* interface between Hf2Si and Si(110), with interfacial Y: r²SCAN with HSE06 band edges (remark: this method failed its lab check) electron Schottky barrier 0.31 eV, hole Schottky barrier 0.81 eV
* tetragonal HgCdTe2(100) [zincblende (110)] covered by tetragonal TiSb2(101): r²SCAN+rVV10 d_min (film–substrate) 2.75 angstrom, interface dipole (ID) -0.22 eV
* Pnma NiSi(001) on P42/nmc HfO2(001): r²SCAN+rVV10 (remark: this method failed a lab check: work of separation) work of separation 1.66 J/m2
* interface between ScPt and AlGaN2(000-1): r2SCAN interfacial energy γ 0.52 J/m2
* rhombohedral Sb2Te3(0001) covered by orthorhombic Rb2P3(111): r²SCAN+rVV10 work of separation 0.31 J/m2, d_min (film–substrate) 3.43 angstrom, interface dipole (ID) -1.62 eV
* tetragonal AgGaS2(101)/chalcopyrite AgAlTe2(101) heterointerface: r²SCAN+rVV10 with HSE06 band edges valence band step from AgAlTe2 to AgGaS2 -0.70 eV, conduction band step from AgAlTe2 to AgGaS2 -0.39 eV
* Ag(111) deposited on LaGaO3(120): r²SCAN+rVV10 interfacial separation 2.00 angstrom
* orthorhombic FeAl6(001) covered by fcc Pd(111): r²SCAN+rVV10 work of separation 4.67 J/m2, d_min (film–substrate) 2.40 angstrom, contact potential 0.64 eV